Computed values

AlSn3La12 (P4/mmm), fixed La12Zn3Al cell by HSE -> average DOS within approximately ±0.4 eV of the Fermi level 0.975 states/eV per atom
Ru2MoNb3 (P4/mmm), -1.5% uniaxial deformation along [001] by PET-OMAD-S (machine-learned potential) -> V/N 16 A^3/atom
Bi2LaO4Cl (P4/mmm) by SevenNet-l3i5 (machine-learned potential) -> V/N 18 A^3/atom
Mn5Fe2Ni7 (P4/mmm) by HSE -> calculated Eg 0.0 eV
Hf2S2SeTe (Cm) by r²SCAN -> calculated Eg 0.2 eV
HfTi2Ga4 (Immm) by r²SCAN -> formation enthalpy -0.5 eV atom⁻¹
Rb2SCl4Br2 (I4/mmm) by HLE16 -> calculated Eg 2.2 eV
Ir2MnTa (Pmmm), P = 4 GPa by GGA-PBEsol (remark: not the ground state) -> unit-cell parameter a 3.745 Å, b lattice parameter 3.855 Å, lattice parameter c 3.868 Å, crystallographic density Dx 18.45 g/cm3, nearest-neighbor distance averaged over all atoms 2.687 Å, shortest Mn–neighbor distance in the first coordination shell 2.687 Å